Calculated properties

Ir(EtCp)(cod) adsorbed on Ir(111) precovered with 5.0 O per nm², 1.61 nm² cell, cod: 1,5-cyclooctadiene / rev-vdW-DF2 / shortest adsorbate-to-substrate C–Ir bond distance 2.26 angstrom / largest C-C bond length inside the adsorbate 1.54 angstrom / largest Ir-C bond length inside the adsorbate 2.35 angstrom